DFT results

crystal & symmetry & case & method & remark & base-10 logarithm of the mass-action constant for pair formation at 100 °C (dilute solution, concentrations per host atom) & base-10 logarithm of the mass-action constant for pair formation at 400 °C (dilute solution, concentrations per host atom) \\
\hline
Mo & Im$\bar{3}$m & Cl_Mo–F_Mo pair (with F off-center), 108-site supercell & RPBE on rescaled r2SCAN geometries & not checked against measurements; may include binding to the vacancy beside F; the two sharing one site, which wasn't tried, may be lower; the interaction reaches far, so further shells and periodic images may matter; only an order of magnitude, with no vibrational entropy & 21.3 & 11.8 \\